First-principles data

Compound  Symmetry  System  Functional  Defect formation energy [eV]
CrAsSe  No. 198  Va_Cr (q = 0) center, 24-atom cell, chemical potentials of the pure elements  r²SCAN  3.38